DFT results

When the reaction O-AlEt2* + H2 → O-AlHEt* + C2H6 (co-reactant's ligand exchange; following O-H* + AlEt3 → O-AlEt2* + C2H6; the grafted Al is bonded to one O and one OH of the surface) on α-cristobalite SiO₂(101) surface with 4.9 single silanol groups/nm² (periodic cell with a 1.63 nm² cross section) is calculated with rev-vdW-DF2//r²SCAN+rVV10 (remark: not checked against measurements), the binding energy of the reactant to the surface (negative if bound) is -0.08 eV, the energy of reaction ΔE_r (reactants and products both separated) is -0.22 eV, the energy of reaction ΔE_r at the most favourable site studied (reactants and products both separated) is -0.39 eV and the ΔE (separated reactants → adsorbed products, before desorption) is 0.14 eV.